DFT results

| compound | symmetry | system | functional | remark | result |
|---|---|---|---|---|---|
| F$_2$Ge$_2$Ho$_3$LiO$_8$ | C2/c | Al on the Ge site (AlGe), at the defect's most favorable μ limit | r2SCAN with HSE06 band edges | - | formation energy at the VBM for charge state 0 2.26 eV; formation energy at the VBM for charge state -1 3.50 eV |
| CrIr2Al8 | Immm | 193Ir Mössbauer spectrum | DFT (r2SCAN) | - | Ir quadrupole splitting -2.67 mm/s; EFG V$_{zz}$ (Ir) -16.1 ×10²¹ V/m²; Ir quadrupolar asymmetry parameter η$_Q$ 0.69 |
| intermetallic Sr$_8$PdPtAu$_2$ | P2/m | recoil-free γ-ray resonance absorption by gold-197 | DFT (r2SCAN) | - | Au quadrupole splitting -0.36 mm/s; EFG V$_{zz}$ (Au) -3.26 ×10²¹ V/m²; Au quadrupolar asymmetry parameter η$_Q$ 0.50 |
| RbLiBiF$_6$ (rubidium lithium bismuth fluoride) | P$\bar{3}$1c | - | DFT (r2SCAN) | - | in-plane (ab) electron effective mass 6.9 m₀; electron effective mass along c 35 m₀ |
| Ti$_2$FePtSb$_2$ (titanium iron platinum antimonide) | I$\bar{4}$2d | negative charge carriers (e⁻) | HSE06 + SOC | - | thermopower at 300 K for a doping level of 1e+18 cm⁻³ -704 uV/K; thermopower at 300 K for a doping level of 1e+19 cm⁻³ -506 uV/K; thermopower at 300 K for a doping level of 1e+20 cm⁻³ -311 uV/K; thermopower at 300 K for a doping level of 1e+21 cm⁻³ -140 uV/K |
| monoclinic hafnia | P2$_1$/c | Hf self-interstitial (Hf$_\text{i}$), at the defect's most favorable μ limit | r2SCAN with HSE06 band edges | further charges may be stable | formation energy at the VBM for charge state +1 1.10 eV |
| Br$_6$PaSe$_4$ | P$\bar{1}$ | - | r2SCAN+rVV10 | - | net magnetic moment μ 0.0 Bohr magnetons per atom |
| BeGeN$_2$ | I$\bar{4}$2d | - | DFT (r2SCAN) | signs depend on the cell's orientation | electronic EO coefficient r$_{63}$^el -0.67 pm/V; electronic EO coefficient r$_{41}$^el -0.66 pm/V |